First-principles data

## Zr4V2C3N3 (P3m1), Co substituting for V (next to 6 N), 1 in 6
HSE06 hybrid DFT results
maximum spin magnetic moment on a single atom: 2.179 Bohr magnetons

## CuP4 (P2_1/c)
WC results
remark: doubtful: it includes the strain energy of another functional's geometry
E_form: 0.0 eV atom⁻¹

## SrMg11Pt (P-1)
HISS results
mean density of states in a window of roughly ±0.4 eV centred on E_F: 0.416 states/eV per atom

## Ca4Ag16Bi3Sb (P-43m)
PET-MAD-S 1.6 (machine-learned potential) results
polycrystalline transverse sound velocity: 1.463 km s⁻¹
Debye temperature from elastic wave velocities: 177.4 K